Computed values

* rhombohedral MgCdO$_{2}$ in R$\bar{3}$m, +2% biaxial strain in the (0001) plane, other dimensions held: DFT (r2SCAN) strain-induced change in total energy 9.056 meV per atom, average in-plane normal stress (+ tensile, − compressive) 6.530 GPa
* trigonal MoRuIrO$_{6}$ in P3m1, +1% biaxial strain in the (0001) plane, other dimensions held: PET-OMat-S (machine-learned potential) strain-induced change in total energy 3.619 meV per atom, average in-plane normal stress (+ tensile, − compressive) 5.754 GPa
* rhombohedral graphite (C), -2% uniaxial strain along [11-20]: GFN1-xTB (tight binding) strain-induced change in total energy 11.85 meV per atom, uniaxial stress (+ tensile, − compressive) -22.45 GPa
* tetragonal MnPt$_{8}$ in I4/mmm, +4.5% shear strain between [100] and [001]: HISS (remark: doubtful) strain-induced change in total energy 11.94 meV per atom, shear stress 5.672 GPa
* tetragonal SrCaZn$_{2}$Cl$_{8}$ in I$\bar{4}$, +3.6% shear strain between [001] and [110]: DFT (PBEsol) strain-induced change in total energy 1.240 meV per atom, shear stress 0.465 GPa
* orthorhombic Nb$_{6}$Cu$_{3}$Ag in Amm2, -2.25% biaxial strain in the (010) plane, other dimensions held: DFT (PBEsol) (remark: doubtful: two programs disagree under PBEsol) strain-induced change in total energy 21.30 meV per atom
* tetragonal BeCdSe$_{2}$ in P$\bar{4}$m2, +1% biaxial strain in the (001) plane, other dimensions held: r²SCAN+D3(BJ) strain-induced change in total energy 1.780 meV per atom, average in-plane normal stress (+ tensile, − compressive) 1.328 GPa
* tetragonal HfGeO$_{4}$ in I4$_{1}$/a, +2.4% uniaxial strain along [100], other dimensions held: PET-OMat-S (machine-learned potential) strain-induced change in total energy 7.389 meV per atom, uniaxial stress (+ tensile, − compressive) 9.256 GPa